Computed values

Ag2HgGeS4 [I-42m, No. 121], Ag on the Hg site (Ag_Hg), in the growth environment that most promotes this defect by r2SCAN with HSE06 band edges => formation energy (EF = Eg/2) 0.23 eV
Ti2Co3Ga [P-3m1, No. 164], (10-10) face, top layer TiCo2Ga, then Ti2Co2 by r2SCAN meta-GGA => surface energy σ 2.65 J m⁻²
Sr2GeF8 [C2/m, No. 12], (20-1) face, top layer F, then F and Sr, from the bulk band edges by r2SCAN meta-GGA => ionisation energy 9.66 eV
Pb3SnTe4 [P4/mmm, No. 123] by r2SCAN+rVV10 => dNN(Sn–Te) 3.18 Å, dNN(Pb–Te) 3.22 Å
gamma-Sr2GeSe4, substitutional F on the Se site (F_Se), 4b position, fractional coordinates 0.25, 0.08, 0.81 by r2SCAN+rVV10 with HSE06 band edges (remark: further charges may be stable) => luminescence band width at 300 K for capture of a hole by the defect with charge -1 0.48 eV
AgZn2AlSe4 [I-42m], (101) surface, ending in half a plane of Ag over Se, from the bulk band edges by r2SCAN meta-GGA => ionisation energy 5.85 eV
CsTmZnTe3 [Cmcm], Mg on Tm's site by r2SCAN+rVV10 with HSE06 band edges (remark: further charges may be stable; 4f levels left out) => (0/−) defect level above the top of the valence band 0.26 eV, (0/−) defect level below the bottom of the conduction band 1.83 eV
hexagonal perovskite Ba3MgSb2O9, (10-12) face, top layer 2 O, then a half-occupied layer of Ba4O2, O, Sb and BaO by r2SCAN meta-GGA => occupied surface-state level above the bulk VBM 0.72 eV, depth of empty surface states below the conduction band minimum 0.12 eV, isotropic surface stress f (tensile positive) 0.7 N/m
4H-SiC, diffusion of interstitial Au, charge state -1 by HSE06 hybrid DFT => migration barrier within the (0 0 1) plane 1.62 eV
Ti4C3N [R-3m, No. 166], neutral Ti vacancy (V_Ti), Ti-rich growth conditions, 6c site at fractional coordinates (0, 0, 0.12) by r2SCAN meta-GGA => energy of formation 6.27 eV
Ag2GaAlO4 [P-3m1, No. 164], neutral Al vacancy (V_Al), aluminum-rich environment by r2SCAN meta-GGA => unrelaxed defect formation energy 12.91 eV, variation of the total magnetic moment 3 μB
Ti2Ni [Fd-3m, No. 227], neutral Ni vacancy (V_Ni), nickel-rich environment by r2SCAN meta-GGA => unrelaxed defect formation energy 2.45 eV
Bi2Te0.733Se2.267 [R-3m, No. 166], substitutionally disordered alloy by HSE06 hybrid DFT => calculated Eg 0.74 eV
SrCaSeS [R3m, No. 160], (10-17) face, top layer a half-occupied layer of Ca, then S, from the bulk band edges by r2SCAN+rVV10 => electron affinity 1.95 eV
β-Ga2O3, diffusion of interstitial Ge, charge state +4 by RPA+ on r2SCAN's orbitals (remark: In r2SCAN a form with the displaced host atom further from the guest, or the host further rearranged, lies up to 0.1 eV below the lowest compact form; this method missed its lab check) => E_mig for diffusion along [0 0 1] 0.90 eV
V6MnGa [Pm-3], (111) surface, ending in 3 V over Mn by r2SCAN meta-GGA => workfunction 3.69 eV
Na3BP2 [P2_1/c, No. 14], substitutional S on the P site (S_P), site 4e, (x, y, z) = (0.0, 0.72, 0.36), μ limit with the lowest defect E_form by r2SCAN with HSE06 band edges => energy of formation for net charge +1 with the electron chemical potential at the VBM 0.36 eV, energy of formation for net charge 0 with the electron chemical potential at the VBM 1.81 eV, energy of formation for net charge -1 with the electron chemical potential at the VBM 4.37 eV
bixbyite In2O3 [Ia-3, No. 206], F–Ga complex (F_O–Ga_In) by PBE0 => association energy for (F_O–Ga_In)⁺ formed from F_O⁺ + Ga_In⁰ (positive = bound) 0.18 eV
Y2O3 [Ia-3], Ti migration by the interstitial mechanism, bixbyite, charge +2, unpaired electrons: 2 by r2SCAN meta-GGA => 3D migration energy barrier Em 2.01 eV
C [Fd-3m], B on C's site next to a vacancy of C by r2SCAN meta-GGA (remark: B_C–v_C(-3) may not be converged) => association energy for (B_C–V_C)³⁻ formed from B_C⁻ + V_C²⁻ (positive = bound) -1.14 eV
Hf(SeO3)2 [P21/c], (10-2) surface, ending in half a plane of HfSe2 over O, from the bulk band edges by HSE06 hybrid DFT => electron affinity 2.12 eV
Hf2Al [I4/mcm], neutral Al vacancy, Al-rich by r2SCAN meta-GGA => unrelaxed defect formation energy 2.46 eV
ordered CdTe0.75Se0.25 [P-43m, No. 215], Se vacancy (V_Se), in the growth environment that most promotes this defect by r2SCAN+rVV10 with HSE06 band edges (remark: further charges may be stable) => energy of formation for net charge +2 with the electron chemical potential at the VBM -0.09 eV, energy of formation for net charge 0 with the electron chemical potential at the VBM 1.67 eV
MgAu2F8 [P2_1/c, No. 14], (001) face, top layer F, then F and Au, from the bulk band edges by HSE06 hybrid DFT => ionisation energy 11.15 eV
monoclinic HfO2, N–S complex (N_O–S_O) by PBE0 (remark: N_O–S_O(+5) may not be converged; the host may rearrange around N_O(+3); a level of N_O–S_O may be missing) => association energy for (N_O–S_O)⁵⁺ formed from N_O³⁺ + S_O²⁺ (positive = bound) 2.08 eV
BiInS3 [Pnma, No. 62], substitutional Pb on the Bi site (Pb_Bi), in the growth environment that most promotes this defect by r2SCAN+rVV10 with HSE06 band edges (remark: further charges may be stable) => formation energy (EF = Eg/2) 0.41 eV
Ca2Hf7O16 [R-3, No. 148], Hf on the Ca site (Hf_Ca), in the growth environment that most promotes this defect by r2SCAN with HSE06 band edges => formation energy (EF = Eg/2) -1.21 eV
Sr2CuOsO6 [I4/m, No. 87], (101) face, top layer O, then Sr and, on the other side, top layer Cu, then O by r2SCAN meta-GGA => average surface energy 0.84 J m⁻², mean surface stress (fxx + fyy)/2 (tension positive) -1.4 N/m
monoclinic ZrO2, Ca–F complex (Ca_Zr–F_i) by HSE06 hybrid DFT (remark: Ca_Zr–F_i(-1) can rearrange into a lower defect; the host may rearrange around Ca_Zr–F_i(-1); Ca_Zr–F_i can rearrange into a lower defect; the host may rearrange around Ca_Zr(0); F_i can rearrange into a lower defect) => association energy for (Ca_Zr–F_i)⁻ formed from Ca_Zr⁰ + F_i⁻ (positive = bound) 1.80 eV
Mg3RhPd2 [P4/mmm, No. 123], (100) face, top layer RhPd2, then 3 Mg by r2SCAN meta-GGA => workfunction 4.36 eV
orthorhombic LaCrO3, (001) face, top layer 2 O, then O, from the bulk band edges by r2SCAN+U => ionisation energy 5.26 eV
Ba2CrNbS6 [C2/m, No. 12], Ba vacancy migration, ion charge: 2, path: the easiest by HSE06 on a learned potential's paths => diffusion barrier 1.39 eV